Simulation summary

Calculations on PdIrBaO$_{6}$ (P312) with DFT-PBEsol yield a magnetic moment of 0.3 μB per atom.